Calculated properties

At the hybrid DFT (HSE06) level, the (010) surface of TaAu5 (space group Amm2) (4.2 Å film) shows a calculated VBM–CBM gap of 0.00 eV.
At the optB88-vdW level, the neutral Ir vacancy in IrPt6Pd (space group P4/mmm) (32-atom supercell, referenced to the pure elements) (remark: doubtful: it includes the strain energy of another functional's geometry) shows a formation enthalpy of 0.24 eV.
At the CHGNet 0.3.0 (machine-learned potential) level, TiTa2 (space group I4/mmm) shows an average volume per atom of 17.9 Å^3/atom.
At the DFT-PBEsol level, Cu substituting for Mg (site 1 of 2) in Mg2ZrFeRh4 (space group P4/mmm) (1 in 8) shows a DOS near E_F (about ±0.4 eV) of 0.463 states/eV per atom, a spin polarization near E_F of 0.22 %, a total spin moment per cell of 16.83 μ_B and a largest on-site spin moment of 3.232 μ_B.
According to PET-OMat-S+D3(BJ) (machine-learned potential), NbCoTe2 (space group P3m1) has a lowest zone-center optical phonon frequency (negative if imaginary) of 96.16 1/cm.
At the hybrid DFT (HSE06) level, a substitutional I impurity at the S site (8-fold site) in cerium disulfide (space group P4/nmm) (1 out of 16) (remark: doubtful: the cells may be in different spin or electronic states, so their differences needn't come from the stated change) shows a total spin moment per cell of 7.657 μ_B.
At the DFT (r2SCAN) level, a neutral As interstitial in TlMnAsI6 (space group P312) (27-atom cell) shows a total spin moment per cell of 14 μ_B and a largest on-site spin moment of 4.607 μ_B.
According to DFT (LDA), Ca4Pt8Al5GaSi2 (space group C2) (close pair) (remark: doubtful: it includes the strain energy of another functional's geometry) has a pair association energy (negative favors association) of 0.006 eV.
According to hybrid DFT (HSE06), HfZr5Ru4 (space group P4/mmm) (remark: doubtful: it includes the strain energy of another functional's geometry) has a formation energy of -0.68 eV/atom.
According to DFT-PBEsol, RhPd2In6 (space group P-3m1) has a formation energy of -0.37 eV/atom.
According to rVV10, a sheet of Sb6Se4Te5 (space group C2/m) (1 layer) has an electron affinity of 4.85 eV.
According to TM, a neutral P antisite on the As site (site 5 of 5) in ordered AlP0.125As0.625Sb0.25 (space group Pm) (supercell of 48 atoms) has a calculated maximum gap around the Fermi energy of 0.885 eV and a calculated energy gap between occupied and unoccupied states of 0.885 eV.